| Crystal | Symmetry | Case | Functional | Calculated band gap [eV] |
|---|---|---|---|---|
| intermetallic PtCo2Ru2Al5 | C2/m, No. 12 | - | PBEsol | 0.00 |
| S3SeWZr | Pm, No. 6 | - | LDA | 0.00 |
| (100) In2PSb surface | Ima2, No. 46 | 10.9 Å thick | HISS+SOC | 1.29 |
| intermetallic MgLa2Co2 | P4/mbm, No. 127 | - | HSE06 | 0.00 |
| NiCu5 | C2/m | (100) surface, 15.0 Å film | TASK | 0.00 |
| (110) intermetallic VIr2Zn surface | P4/mmm, No. 123 | 7.9 Å thick | HSEsol | 0.00 |
| KIrS2 | R3m | (11-20) surface, 5.5 Å film | PBEsol | 0.00 |
| sodium rhodium sulfide NaRhS2 | P-3m1, No. 164 | (11-20) facet, 9.0 Å thick | GW (G₀W₀@r2SCAN) | 1.29 |
| Pt5Ni4Cu | P4/mmm | (110) surface, 3.8 Å film | r2SCAN | 0.00 |
| intermetallic Ca2Mg3Ag | P6_3/mmc, No. 194 | - | HISS | 0.00 |
| (110) intermetallic Ca2LaY surface | P4mm, No. 99 | 7.9 Å thick | HSE12s+SOC | 0.00 |
| BiBrMgS2 | - | (100) film, slab thickness of about 13 Å, surface indexed in the ordered cell | GW (G₀W₀@PBEsol) | 2.43 |